Simulation summary

According to DFT (PBE), a 2D slab of ordered GaSe0.625S0.375 (remark: doubtful) has an electron affinity of 3.70 eV.
According to HSE03, the tetragonal In3P2As (100) surface (space group I-4m2) (film thickness 6.4 Å) has an electron affinity of 4.34 eV.